Calculations on a near-interface Si dangling bond backed by three O at the nitrided SiO2/Si0.75Ge0.25(110) interface, Si0.75Ge0.25(110) strained to Si (6.1 Å into the amorphous SiO2 from interface 1, total charge 0, reaction: Si• + HF → Si-F + H) with HISS + transition-state theory with a kT/h prefactor (remark: one path at one site in one model; the released atom ends up bonded, not free; the reactants have a lower arrangement; not checked against measurements) yield a log10 k_f (k_f in s⁻¹, ZPE-corrected) at 125 °C of 2.1 and a log10 k_f (k_f in s⁻¹, ZPE-corrected) at 400 °C of 6.8.

With RPBE + transition-state theory with a kT/h prefactor, we obtain for a regular Ge-Ge bond site near the interface in model 2 of the GeO2/Ge(001) stack (0.0 Å into the Ge from interface 1, total charge 0, reaction: Ge-Ge + H2O → Ge-OH + H-Ge) (remark: one path at one site in one model; the bonds that change differ from those named; not checked against measurements) a log10 k_f (k_f in s⁻¹, ZPE-corrected) at 125 °C of -5.4, a log10 k_f (k_f in s⁻¹, ZPE-corrected) at 400 °C of 2.3, a log10(k_reverse [s⁻¹]) at 125 °C, incl. ZPE of 2.0 and a log10(k_reverse [s⁻¹]) at 400 °C, incl. ZPE of 6.7.

With RPBE + transition-state theory with a kT/h prefactor, we obtain for a near-interface Si dangling-bond defect backed by one Si and two O in SiO2 on Si(001) (model 2) (0.9 Å into the amorphous SiO2 from interface 1, total charge 0, reaction: Si-H + NH3 → Si-NH2 + H2) (remark: one path at one site in one model; not checked against measurements) a log10 k_f (k_f in s⁻¹, ZPE-corrected) at 125 °C of -1.2, a log10 k_f (k_f in s⁻¹, ZPE-corrected) at 400 °C of 4.8, a log10(k_reverse [s⁻¹]) at 125 °C, incl. ZPE of 5.7 and a log10(k_reverse [s⁻¹]) at 400 °C, incl. ZPE of 8.8.

Calculations on a C DB backed by three Si atoms near the interface of SiO2 with the polar faces of 4H-SiC, interface model 4 (0.7 Å into the 4H-SiC from interface 2, the C face, (000-1), of 4H-SiC against SiO2, total charge 0, reaction: C• + H2 → C-H + H) with r2SCAN + transition-state theory with a kT/h prefactor (remark: one path at one site in one model; the same calculation in HSE06 missed its lab check) yield a log10 k_f (k_f in s⁻¹, ZPE-corrected) at 125 °C of 8.9, a log10 k_f (k_f in s⁻¹, ZPE-corrected) at 400 °C of 10.8, a log10(k_reverse [s⁻¹]) at 125 °C, incl. ZPE of 10.8 and a log10(k_reverse [s⁻¹]) at 400 °C, incl. ZPE of 11.9.

Calculations on a Si dangling bond back-bonded to three Si atoms near the HfSiO4/Si(001) interface (0.5 Å into the Si from interface 2, the lower (001) face of Si against HfSiO4, total charge 0, reaction: Si-Cl + H2O → Si-OH + HCl) with r2SCAN+rVV10 + transition-state theory with a kT/h prefactor (remark: one path at one site in one model; more than one step, with one saddle converged; not checked against measurements) yield a log10 k_f (k_f in s⁻¹, ZPE-corrected) at 125 °C of -4.3 and a log10 k_f (k_f in s⁻¹, ZPE-corrected) at 400 °C of 3.0.